Calculated properties

transfer of one hydrogen atom from CH<sub>3</sub>CH<sub>2</sub>OH* to the surface, leaving CH<sub>3</sub>CH<sub>2</sub>O*, on Rh(111) initially covered with 1.9 Cp rings/nm², 1.57 nm² cell | harmonic transition-state theory on optB88-vdW//rev-vdW-DF2 (remark: the same calculation in rev-vdW-DF2 missed its lab check on clean surfaces' barriers; any barrier to entering the layer is left out) | log10 of the reactive sticking coefficient at 300 °C, neglecting site blocking by the layer -2.2
reaction HI* → H* + I* on Ir(111) precovered with 2.5 Me-amd per nm², 1.61 nm² cell, Me-amd: N,N'-dimethylacetamidinate | harmonic transition-state theory on rev-vdW-DF2 (remark: this method missed its lab check on clean surfaces' barriers; any barrier to entering the layer is left out; the saddle is mainly another motion than the bond's breaking) | log10 of the reactive sticking coefficient at 300 °C, neglecting site blocking by the layer 0.0